rev-vdW-DF2 run on interstitial silicon just below the Al/Ru-terminated (110) surface of RuAl, 1.3 Si/nm², most stable site at a depth of 2.15–4.3 Å (remark: metastable, as a structure with a displaced host atom lies over 1 eV lower) finished: h_Si above the clean-surface top atomic plane = -4.25 Å, minimum Si–Al interatomic distance = 2.15 Å, minimum Si–Ru interatomic distance = 2.17 Å, Bader effective charge of Si = 0.14 e